Computed values

ordered SnSe1.25S0.75 [Cm] / PBE+D3 / electron effective mass 0.33 electron masses
ordered Ta0.5Nb0.5VO5 [Pm] / revPBE / electron effective mass 1.34 electron masses
PbFe2HfO6 [R3] / PW91 (remark: doubtful) / electron effective mass 8.62 electron masses
CuAu-ordered Al0.5In0.5As [P-4m2], uniaxial [110] strain of +1.6% / GLLB-SC / electron effective mass 0.08 electron masses
Ga3AlIn2N6 [P31m], -3% uniaxial strain along [1-100] / mBJ / electron effective mass 0.23 electron masses
Pb3ZrHf2O9 [P-3m1] / r2SCAN+rVV10 / electron effective mass 0.29 electron masses
AsLiSe2 [R-3m] / PBEsol / electron effective mass 0.16 electron masses
Al2LaLuO6 [R3] / PBE (remark: doubtful) / electron effective mass 5.86 electron masses
ordered Mg0.25Zn0.75Te [P3m1], in the CdZn3Te4 lattice / PBE / electron effective mass 0.09 electron masses
ordered InSe0.5S0.5, sheet / PBE / electron effective mass 0.21 electron masses
ordered ScIn0.5Ga0.5O3 [R3] / PBE / electron effective mass 0.39 electron masses
alpha-Bi2O3 [P21/c] / AM05 (remark: doubtful) / electron effective mass 0.95 electron masses
3R-S2W, -3.6% equibiaxial strain in (0001) / MS2 / electron effective mass 0.43 electron masses
Na2Pb2Cl3I3 [P-4m2] / PBEsol+D3(BJ) (remark: doubtful) / electron effective mass 0.33 electron masses
S6Sn2Ti, sheet / PBE / electron effective mass 0.82 electron masses
InN8Sc6Y [C2/m], +3% biaxial (001) strain at constant perpendicular cell length / PBEsol / electron effective mass 0.27 electron masses
Au3CsO2 [P-3m1] / PBE / electron effective mass 1.42 electron masses
Al2GaP3 [I-4m2], +1% equibiaxial strain in (100) / LDA (remark: doubtful) / electron effective mass 0.33 electron masses
ordered Ba0.5Sr0.5TiO3 [Pmm2], uniaxial [001] strain of +1.6% / SCAN / electron effective mass 0.73 electron masses
O6PbSnSrTi [Pmm2] / r²SCAN (remark: doubtful) / electron effective mass 1.13 electron masses
N2OTi2 [Cmc21] / PBEsol / electron effective mass 0.92 electron masses
Al2As4BGa [P-42m] / LDA / electron effective mass 0.23 electron masses
KH3F4 [R-3c] / PBE / electron effective mass 0.62 electron masses
ordered AlP0.5As0.5 [R3m], uniaxial [0001] strain of +1.5% / PBE / electron effective mass 0.33 electron masses
ordered Mg0.5Zn0.5F2 [I41/amd], P = 2.5 GPa / PBE+D3 / electron effective mass 0.45 electron masses
MgCd5Se3Te3 [P3m1] / r2SCAN+SOC / electron effective mass 0.12 electron masses
ordered W0.5Mo0.5S1.75Te0.25 [P3m1], +0.75% equibiaxial strain in (0001) / PBE+D3(BJ) (remark: doubtful: the gap is so narrow that the bands may be inverted) / electron effective mass 0.52 electron masses
cubic BN, P = 6 GPa / revPBE / electron effective mass 0.39 electron masses
K6Se4Zn [P63mc], -1.5% equibiaxial strain in (0001) / PBE / electron effective mass 0.28 electron masses
ordered Ga0.8Al0.2P [R3m], shear strain of +2.25% between the [11-20] and [1-100] directions / PBEsol / electron effective mass 0.38 electron masses
C5Si3Ti2 [P3m1], P = 2 GPa / r²SCAN / electron effective mass 0.69 electron masses
LuNbO4 [Cmmm] / PBE / electron effective mass 0.89 electron masses